Computed values

Sn2Ge2Se3Te (space group P4/mmm); DFT-LDA; formation energy -0.21 eV per atom
GaAlSb2 (space group Cm); r²SCAN (remark: doubtful: it includes the strain energy of another functional's geometry); formation energy -0.23 eV per atom
boron antimonide, 2D sheet; PET-OMat-S (machine-learned potential); formation energy 0.90 eV per atom
Ni8Ge3Si (space group Pmm2); LAK (remark: doubtful: it includes the strain energy of another functional's geometry); formation energy -0.18 eV per atom
BaSrHfTiO6 (space group Pmm2); GGA-PBE; formation energy -3.26 eV per atom
Sr2Tl2NP (space group Pmmm); PET-OMat-S (machine-learned potential); formation energy -0.08 eV per atom
Au2ScGaO4 (space group P-3m1); r2SCAN+D3(BJ); formation energy -1.87 eV per atom
B4NPSb2 (space group R3m); MACE-MPA-0 (machine-learned potential); formation energy 0.42 eV per atom
Y2Sc2InN5 (space group R3m); DFT-LDA (remark: doubtful: it includes the strain energy of another functional's geometry); formation energy -1.70 eV per atom
MnPtAgGa (space group F-43m); DFT-LDA; formation energy -0.10 eV per atom
TiFe3B4 (space group Pm); GGA-PBE; formation energy -0.47 eV per atom
Zn2AsBr (space group P3m1); PET-OMat-S (machine-learned potential); formation energy -0.41 eV per atom